Computed values

LaYBC2 [I4mm] by DFT-HSE06 -> electronic DOS in a window of about ±0.2 eV centered on the Fermi energy 0.250 states/eV per atom
GeMnSc [P-62m, No. 189], (10-10) surface plane, film thickness 22.6 Å by DFT-r2SCAN -> electronic DOS in a window of about ±0.2 eV centered on the Fermi energy 0.606 states/eV per atom, spin polarisation in the vicinity of the Fermi level -34.71 %, maximum spin magnetic moment on a single atom 4.103 Bohr magnetons
AgCuSn [F-43m, No. 216], (110) surface plane, film thickness 10.7 Å by DFT-HSE06 (remark: doubtful) -> electronic DOS in a window of about ±0.2 eV centered on the Fermi energy 0.375 states/eV per atom
CrNi4 [I4/m], (110) surface, 11.7 Å film by DFT-r2SCAN -> electronic DOS in a window of about ±0.2 eV centered on the Fermi energy 1.369 states/eV per atom
AuMgZn2 [I-4m2, No. 119], (100) surface plane, film thickness 8.1 Å by r2SCAN+SOC (remark: doubtful) -> electronic DOS in a window of about ±0.2 eV centered on the Fermi energy 0.280 states/eV per atom
Ba2InO4 [I4/mmm], (001) surface, 13.2 Å film by DFT-PBEsol -> electronic DOS in a window of about ±0.2 eV centered on the Fermi energy 1.250 states/eV per atom
AlCa2F8 [C2/m, No. 12], (100) surface plane, film thickness 13.1 Å by HISS -> electronic DOS in a window of about ±0.2 eV centered on the Fermi energy 0.444 states/eV per atom
Ag5AlLa6 [Cmmm, No. 65], (100) surface plane, film thickness 7.9 Å by DFT-PBEsol -> electronic DOS in a window of about ±0.2 eV centered on the Fermi energy 1.206 states/eV per atom
Mo7V5 [C2/m, No. 12], (100) surface plane, film thickness 12.9 Å by r2SCAN+SOC (remark: doubtful) -> electronic DOS in a window of about ±0.2 eV centered on the Fermi energy 0.739 states/eV per atom
Rh, (001) surface plane, film thickness 9.4 Å by DFT-r2SCAN -> electronic DOS in a window of about ±0.2 eV centered on the Fermi energy 1.467 states/eV per atom
AuIr2Zn3 [P4/mmm, No. 123], (101) surface plane, film thickness 11.6 Å by r2SCAN+SOC -> electronic DOS in a window of about ±0.2 eV centered on the Fermi energy 0.422 states/eV per atom
ordered Hf0.5Zr0.5Ge [Pmc2_1, No. 26], (010) surface plane, film thickness 10.7 Å by DFT-r2SCAN -> electronic DOS in a window of about ±0.2 eV centered on the Fermi energy 0.678 states/eV per atom
Al2CoY, slab cut parallel to the (001) plane, thickness ~14 Å, Ge replacing the outermost Al atoms by DFT-PBEsol -> electronic DOS in a window of about ±0.2 eV centered on the Fermi energy 0.717 states/eV per atom
GeRuSi [P4/nmm, No. 129], (001) surface plane, film thickness 21.5 Å by vdW-DF2 -> electronic DOS in a window of about ±0.2 eV centered on the Fermi energy 0.350 states/eV per atom
CoGe3Pr [I4mm, No. 107] by SOGGA -> electronic DOS in a window of about ±0.2 eV centered on the Fermi energy 1.860 states/eV per atom, spin polarisation in the vicinity of the Fermi level 80.40 %, maximum spin magnetic moment on a single atom 1.901 Bohr magnetons
Ag2Au3 [I4/mmm, No. 139], (110) surface plane, film thickness 4.0 Å by DFT-r2SCAN -> electronic DOS in a window of about ±0.2 eV centered on the Fermi energy 0.220 states/eV per atom